Computed values

* SrS₂ [C2/c, #15], (010)-oriented surface, thickness t = 11.2 Å: mTASK ionization potential (IP) 4.2 eV
* Mg₂SnSiAs₄ [I4̄, #82], (100)-oriented surface, thickness t = 12.0 Å: HISS ionization potential (IP) 5.3 eV
* ZrMoSe₄ [Cm, #8], atomically thin sheet, layer count 1: optPBE-vdW ionization potential (IP) 6.0 eV
* Li3Tl2Br5 [C2/m], (010) surface, 6.3 Å film: DFT-PBEsol ionization potential (IP) 6.0 eV
* arsenopyrite-type FeAsSe, (001)-oriented surface, thickness t = 10.8 Å: EV93 ionization potential (IP) 4.5 eV
* ZnSnO₃ [Pnc2, #30], (010)-oriented surface, thickness t = 7.8 Å: DFT-PBEsol ionization potential (IP) 5.9 eV
* Ga₃AlAs₂Sb₂ [Cm, #8], (010)-oriented surface, thickness t = 4.2 Å: DFT-HSE06 ionization potential (IP) 5.6 eV
* NaCdAs [F-43m], (110) surface, 4.6 Å film: DFT-r2SCAN ionization potential (IP) 3.5 eV
* Rb2TeO2F4 [C2/m], (110) surface, 15.6 Å film: DFT-r2SCAN ionization potential (IP) 6.0 eV
* SnBiSbTe4, sheet: DFT-r2SCAN ionization potential (IP) 5.1 eV
* LiCdPSe₄ [I4̄, #82], (100)-oriented surface, thickness t = 6.2 Å: MGGAC ionization potential (IP) 6.6 eV
* β-Ca₃N₂, (101̄0)-oriented surface, thickness t = 3.5 Å: DFT (LDA) ionization potential (IP) 1.6 eV
* CdGeN₂, thin (010)-oriented layer, film thickness ~14 Å, plane indexed on the ordered lattice: HISS ionization potential (IP) 6.9 eV
* InGa₅TeSe₅, atomically thin sheet: DFT-r2SCAN (remark: doubtful) ionization potential (IP) 5.9 eV
* AgAsO₃ [R3̄, #148], (101̄1)-oriented surface, thickness t = 12.4 Å: DFT-PBEsol ionization potential (IP) 6.4 eV
* Pb₃SeTe₂ [Immm, #71], (001)-oriented surface, thickness t = 20.1 Å: DFT-PBEsol ionization potential (IP) 4.5 eV